First-principles data

ωB97X-V predicts that a ligand-exchange intermediate for NiCl₂(g) + AlI₃(g) → NiClI(g) + AlClI₂(g) (spin triplet, original bonds retained alongside the new ones) has a r(Ni–I) for the extra bond linking the two reactants of 2.71 angstrom, a MBO of the extra Ni–I bond between the two reactants of 0.55, a total Hirshfeld charge of the reactant 1 fragment of -0.13 e and an α minus β electron population on the first reactant's atoms of 1.83.